Simulation summary

With HSE, we obtain for interstitial carbon near the 4H-SiC(11̄00)/SiO₂ interface (depth 1.2 Å in amorphous SiO₂ measured from interface 2, bonds to 1 C and 3 Si in the +2 charge state and to 4 Si in the -2 state) (remark: one site in one model; includes a wider rearrangement of the stack; its rebonding leaves an atom further out short of a bond; the defect moves or rebonds away from this site; its depth differs with its charge; this method missed its lab check) a +2/+1 trap level above the valence band edge of 4H-SiC of 0.13 eV, a +2/+1 charge-transition level with respect to the 4H-SiC CBM, positive below it of 3.00 eV, a thermodynamic transition level ε(+2/+1) relative to the valence band maximum of amorphous SiO₂ of 2.63 eV and a (+2/+1) charge transition level below the CBM of amorphous SiO₂ of 4.84 eV.